{"compound": "MgGeP2", "space_group": "I-42d", "system": "W substituting for Mg, 25% W", "method": "r2SCAN", "lattice constant a [Å]": 5.643, "lattice constant c [Å]": 10.96, "mean distance from the doped site to its 4 nearest neighbours [Å]": 2.330, "change in volume per atom [%]": -0.757}
{"compound": "La3B4", "space_group": "Immm", "system": "(100) surface, 7.9 Å film", "method": "HSE06", "calculated band gap [eV]": 0.00}